Task: estimate the WC result for BiLa6Sb3Te2 (P-1).
Answer: density of electronic states g(E) within roughly 0.4 eV on either side of the Fermi level 0.392 states/eV per atom

Q: What does GGA-PBEsol give for a neutral Al vacancy (site 1 of 2) in ZrInAl2 (I-4m2) (36-atom cell)?
A: The density of electronic states g(E) within roughly 0.4 eV on either side of the Fermi level is 0.462 states/eV per atom.

Task: estimate the GGA-PBEsol result for Co(Sc)× in SnCuCoSc (F-43m) (32 atoms/cell).
Answer: density of electronic states g(E) within roughly 0.4 eV on either side of the Fermi level 0.702 states/eV per atom, spin polarization ratio near the Fermi energy -7.46 %, total spin magnetic moment of the cell 1.695 Bohr magnetons and maximum local spin moment 1.123 Bohr magnetons

Task: estimate the HSE result for V(W)× in Mo5W2 (I4/mmm) (35 atoms/cell).
Answer: density of electronic states g(E) within roughly 0.4 eV on either side of the Fermi level 0.434 states/eV per atom

Task: estimate the DFT-LDA result for Hf(Ti) (8-fold site) in NiTi5Sb3 (P63/mcm) (1 out of 20).
Answer: density of electronic states g(E) within roughly 0.4 eV on either side of the Fermi level 0.837 states/eV per atom

Q: What does AM05 give for C(i)× in NbHf4TiC6 (P3m1) (48 atoms/cell)?
A: The density of electronic states g(E) within roughly 0.4 eV on either side of the Fermi level is 0.221 states/eV per atom.

Task: estimate the r2SCAN-L result for Sn4NbTa (I4/mcm).
Answer: density of electronic states g(E) within roughly 0.4 eV on either side of the Fermi level 0.567 states/eV per atom

Task: estimate the r2SCAN+SOC result for V(Sr)× in In4Y3Sr (P4/mmm) (32 atoms/cell).
Answer: density of electronic states g(E) within roughly 0.4 eV on either side of the Fermi level 0.567 states/eV per atom

Task: estimate the r2SCAN-L result for Cr8BC3 (P422).
Answer: density of electronic states g(E) within roughly 0.4 eV on either side of the Fermi level 0.885 states/eV per atom and formation energy referenced to the I4/mcm phases of Cr2B and Cr2C 5.386 meV atom⁻¹

Task: estimate the r2SCAN+D3(BJ) result for vanadium replacing Ta in SnTaHfSe6 (P3m1) (1 out of 4) (remark: doubtful: the cell may not be fully relaxed).
Answer: density of electronic states g(E) within roughly 0.4 eV on either side of the Fermi level 0.180 states/eV per atom

Q: What does GGA-PBEsol give for SnGa2NiAg2La3 (Amm2)?
A: The density of electronic states g(E) within roughly 0.4 eV on either side of the Fermi level is 0.666 states/eV per atom.

Q: What does r2SCAN+SOC give for Al3AgSc4 (Pmmm)?
A: The density of electronic states g(E) within roughly 0.4 eV on either side of the Fermi level is 0.626 states/eV per atom.

Q: What does HSE give for Ni2Cr (I4/mmm)?
A: The density of electronic states g(E) within roughly 0.4 eV on either side of the Fermi level is 0.718 states/eV per atom.

Q: What does SCAN give for Ba6GaSb2 (P-62m)?
A: The density of electronic states g(E) within roughly 0.4 eV on either side of the Fermi level is 0.928 states/eV per atom.

Q: What does r²SCAN give for Zn(Sn) (next to 4 Ag, 2 Cu and 8 Ni) in Sn4Cu3AgNi8 (P4/mmm) (1 out of 8)?
A: The density of electronic states g(E) within roughly 0.4 eV on either side of the Fermi level is 0.483 states/eV per atom.

Q: What does WC give for a neutral Ni vacancy in Ni2AuIn (P4/mmm) (32-atom cell) (remark: doubtful: the average over energy may be far from the value at the Fermi level itself, and can even change the other way)?
A: The density of electronic states g(E) within roughly 0.4 eV on either side of the Fermi level is 0.606 states/eV per atom.

Q: What does HSEsol give for fluorite-type In2Pt?
A: The density of electronic states g(E) within roughly 0.4 eV on either side of the Fermi level is 0.320 states/eV per atom.

Q: What does r²SCAN give for Mg substituting for Ti (site 2 of 2) in Ta5Ti3C8 (C222) (1 in 6)?
A: The density of electronic states g(E) within roughly 0.4 eV on either side of the Fermi level is 0.261 states/eV per atom.

Q: What does HSE give for a neutral Ni vacancy (next to 4 Ni and 8 Pt) in NiPt (C2/m) (32-atom cell) (remark: doubtful: the run may have ended in a false, metastable or unconverged electronic or spin state)?
A: The density of electronic states g(E) within roughly 0.4 eV on either side of the Fermi level is 0.391 states/eV per atom, the spin polarization ratio near the Fermi energy is -26.51 %, the total spin magnetic moment of the cell is 19.63 Bohr magnetons and the maximum local spin moment is 1.331 Bohr magnetons.

Task: estimate the r²SCAN result for Ti(Mo) in Mo6SrSe8 (R-3) (1 out of 12) (remark: doubtful: the average over energy may be far from the value at the Fermi level itself, and can even change the other way).
Answer: density of electronic states g(E) within roughly 0.4 eV on either side of the Fermi level 0.334 states/eV per atom

Q: What does r2SCAN+SOC give for Cd(Mg) in half-Heusler NiMgSb (F-43m) (25% Cd doping)?
A: The density of electronic states g(E) within roughly 0.4 eV on either side of the Fermi level is 0.488 states/eV per atom.

Q: What does HSE give for Pt4Ti2ZrSi4 (Imm2)?
A: The density of electronic states g(E) within roughly 0.4 eV on either side of the Fermi level is 0.214 states/eV per atom and the formation energy referenced to the Immm phases of Zr3Pt4Si4 and Ti3Pt4Si4 is 25.77 meV atom⁻¹.

Task: estimate the SOGGA result for TaHf2Mg3N6 (C2/m).
Answer: density of electronic states g(E) within roughly 0.4 eV on either side of the Fermi level 0.162 states/eV per atom

Task: estimate the TM result for Au6Ba2Ge3 (P31m).
Answer: density of electronic states g(E) within roughly 0.4 eV on either side of the Fermi level 0.427 states/eV per atom

Task: estimate the optB86b-vdW result for N(P) (next to 3 Nb and 3 Ta) in MoNbTaP3 (P3m1) (1 out of 12).
Answer: density of electronic states g(E) within roughly 0.4 eV on either side of the Fermi level 0.368 states/eV per atom

Task: estimate the r2SCAN-L result for Nb(Ta) (site 2 of 2) in WTaC (P-3m1) (6.25% Nb doping).
Answer: density of electronic states g(E) within roughly 0.4 eV on either side of the Fermi level 0.358 states/eV per atom

Q: What does r²SCAN give for La(Y) (5-fold site) in Co2Y5Si (Fmmm) (1 out of 20)?
A: The density of electronic states g(E) within roughly 0.4 eV on either side of the Fermi level is 0.894 states/eV per atom.

Q: What does vdW-DF3-opt2 give for P(B) in AlB2-type NbB2 (P6/mmm) (1 out of 16)?
A: The density of electronic states g(E) within roughly 0.4 eV on either side of the Fermi level is 0.394 states/eV per atom.

Q: What does rev-vdW-DF2 give for Au5CaGe2 (Immm)?
A: The density of electronic states g(E) within roughly 0.4 eV on either side of the Fermi level is 0.333 states/eV per atom.

Q: What does r²SCAN give for LaLuNi2Sn (Cmmm)?
A: The density of electronic states g(E) within roughly 0.4 eV on either side of the Fermi level is 0.617 states/eV per atom and the formation energy referenced to the P4/mbm phases of La2Ni2Sn and Lu2Ni2Sn is 34.27 meV atom⁻¹.

Task: estimate the HSE result for MgLaPd2Ga (I-4m2).
Answer: density of electronic states g(E) within roughly 0.4 eV on either side of the Fermi level 0.474 states/eV per atom

Q: What does HSE give for Hf(Ti)× in Ti2Hf3Sb3 (P63/mcm) (32 atoms/cell)?
A: The density of electronic states g(E) within roughly 0.4 eV on either side of the Fermi level is 0.625 states/eV per atom.